{"compound": "CsSrCO₃F", "space_group": "#187", "system": "-0.75% biaxial strain in the (11-20) plane", "method": "r2SCAN+D3(BJ)-ATM", "energy relative to the unstrained cell [meV/atom]": 0.591, "mean in-plane stress, positive in tension [GPa]": -0.735}
{"compound": "KNa₂TlBrCl₃", "space_group": "#6", "system": "+3% biaxial strain in the (001) plane, other dimensions held", "method": "SevenNet-0 (machine-learned potential)", "energy relative to the unstrained cell [meV/atom]": 6.374, "mean in-plane stress, positive in tension [GPa]": 1.101}
{"compound": "cesium rubidium rhodium fluoride (Cs₂RbRhF₆)", "space_group": "#148", "system": "+1.5% shear strain between [11-20] and [0001]", "method": "DFT (r2SCAN)", "remark": "doubtful: this method may have relaxed the cell to another structure than the given one", "energy relative to the unstrained cell [meV/atom]": 0.319, "shear stress [GPa]": 0.385}
{"compound": "scandium zinc aluminum oxide (ScZnAlO₄)", "space_group": "#160", "system": "+1.2% uniaxial strain along [0001]", "method": "DFT-PBEsol", "energy relative to the unstrained cell [meV/atom]": 0.977, "uniaxial stress, positive in tension [GPa]": 2.682}
{"compound": "Cu₂CdSiSTe₂Se", "space_group": "#8", "system": "+2.4% shear strain between [100] and [010]", "method": "PET-OMAD-S (machine-learned potential)", "energy relative to the unstrained cell [meV/atom]": 0.631, "shear stress [GPa]": 0.343}
{"compound": "GeSi₂C₃", "space_group": "#8", "system": "+1% biaxial strain in the (001) plane", "method": "vdW-DF2", "energy relative to the unstrained cell [meV/atom]": 2.860, "mean in-plane stress, positive in tension [GPa]": 3.817}
{"compound": "SrCa3Te2S2", "space_group": "Cmmm", "system": "-0.75% biaxial strain in the (001) plane", "method": "DFT-PBEsol", "energy relative to the unstrained cell [meV/atom]": 0.940, "mean in-plane stress, positive in tension [GPa]": -0.723}
{"compound": "cesium cadmium sulfide (Cs₂CdS₂)", "space_group": "#72", "system": "-1.6% biaxial strain in the (010) plane", "method": "DFT-PBEsol", "energy relative to the unstrained cell [meV/atom]": 2.249, "mean in-plane stress, positive in tension [GPa]": -0.679}
{"compound": "ZrPt₂S₂Se₄", "space_group": "#156", "system": "+4.5% shear strain between [11-20] and [1-100]", "method": "vdW-DF2", "energy relative to the unstrained cell [meV/atom]": 6.801, "shear stress [GPa]": 1.942}
{"compound": "La₂GeMoO₈", "space_group": "#82", "system": "+1.6% biaxial strain in the (001) plane", "method": "r2SCAN+SOC", "energy relative to the unstrained cell [meV/atom]": 4.876, "mean in-plane stress, positive in tension [GPa]": 3.502}
{"compound": "potassium mercury tin selenide (K₂HgSnSe₄)", "space_group": "#121", "system": "-1.5% biaxial strain in the (001) plane", "method": "DFT (r2SCAN)", "energy relative to the unstrained cell [meV/atom]": 2.097, "mean in-plane stress, positive in tension [GPa]": -0.803}
{"compound": "Ag₂Ga₂SSe₃", "space_group": "#5", "system": "+1.6% biaxial strain in the (001) plane, other dimensions held", "method": "DFT (r2SCAN)", "energy relative to the unstrained cell [meV/atom]": 4.969, "mean in-plane stress, positive in tension [GPa]": 2.017}
{"compound": "barium gold phosphide (Ba₂AuP)", "space_group": "#225", "system": "+0.75% biaxial strain in the (111) plane", "method": "DFT (r2SCAN)", "energy relative to the unstrained cell [meV/atom]": 0.734, "mean in-plane stress, positive in tension [GPa]": 0.509}
{"compound": "Al4P3As", "space_group": "I-42m", "system": "+1.2% uniaxial strain along [001]", "method": "GFN1-xTB (tight binding)", "energy relative to the unstrained cell [meV/atom]": 0.617, "uniaxial stress, positive in tension [GPa]": 0.776}
{"compound": "BeZn3Te4", "space_group": "P-43m", "system": "+3% biaxial strain in the (001) plane", "method": "DFT (r2SCAN)", "energy relative to the unstrained cell [meV/atom]": 10.88, "mean in-plane stress, positive in tension [GPa]": 2.075}
{"compound": "Rb₂PdAsP", "space_group": "#11", "system": "+2.4% biaxial strain in the (001) plane, other dimensions held", "method": "DFT-PBEsol", "energy relative to the unstrained cell [meV/atom]": 4.658, "mean in-plane stress, positive in tension [GPa]": 1.006}
{"compound": "MoPt₄ intermetallic", "space_group": "#87", "system": "-0.5% biaxial strain in the (001) plane", "method": "PET-OMat-S (machine-learned potential)", "energy relative to the unstrained cell [meV/atom]": 0.704, "mean in-plane stress, positive in tension [GPa]": -1.501}
{"compound": "Ag₂HgGeTe₄", "space_group": "#82", "system": "+1.5% biaxial strain in the (001) plane", "method": "DFT (LDA)", "energy relative to the unstrained cell [meV/atom]": 1.665, "mean in-plane stress, positive in tension [GPa]": 0.606}
{"compound": "half-Heusler TiPtGe", "space_group": "F-43m", "system": "-3% biaxial strain in the (110) plane", "method": "SCAN+rVV10", "energy relative to the unstrained cell [meV/atom]": 32.09, "mean in-plane stress, positive in tension [GPa]": -11.20}
{"compound": "LN-type ZnSnO₃", "system": "+3% uniaxial strain along [1-100]", "method": "DFT (r2SCAN)", "energy relative to the unstrained cell [meV/atom]": 7.256, "uniaxial stress, positive in tension [GPa]": 6.845}
{"compound": "ZrTiS4", "space_group": "P-3m1", "system": "-0.75% biaxial strain in the (0001) plane", "method": "rev-vdW-DF2", "energy relative to the unstrained cell [meV/atom]": 1.217, "mean in-plane stress, positive in tension [GPa]": -1.253}
{"compound": "sodium palladium hydride (Na₂PdH₆)", "space_group": "#225", "system": "+3% uniaxial strain along [001], other dimensions held", "method": "optB88-vdW", "energy relative to the unstrained cell [meV/atom]": 0.820, "uniaxial stress, positive in tension [GPa]": 1.249}
{"compound": "orthorhombic MgSiN2", "space_group": "Pna21", "system": "+2.25% biaxial strain in the (100) plane", "method": "MS-PBEl", "energy relative to the unstrained cell [meV/atom]": 11.16, "mean in-plane stress, positive in tension [GPa]": 7.645}
{"compound": "InSbS₄", "space_group": "#10", "system": "-1.5% uniaxial strain along [010]", "method": "rVV10", "energy relative to the unstrained cell [meV/atom]": 1.612, "uniaxial stress, positive in tension [GPa]": -1.484}